Calculated properties

Compound & Symmetry & Functional & Resistivity from phonons at 300 K (in the basal plane) [μΩ cm] & Resistivity from phonons at 300 K (along c) [μΩ cm] & Electron-phonon coupling constant λ & Electrons' mean free path at 300 K [nm] \\
\hline
YMgAl & P-62m & GGA-PBEsol & 78.00 & 103.0 & 0.559 & 2.820 \\